Computed values

Within GGA-PBEsol, a sheet of HfSn2S5Se (-2.4% biaxial strain in its plane) is found to have an E(ε) − E(0) of 13.32 meV/atom and a mean in-plane 2D stress (positive = tensile) of -2.373 N/m.
W3Mo2Si10 (space group C2/m) (+3% uniaxial strain along [010], other dimensions held) was studied in GGA-PBE, where its D(E) averaged from about 0.4 eV below to about 0.4 eV above EF equals 0.134 states/eV per atom.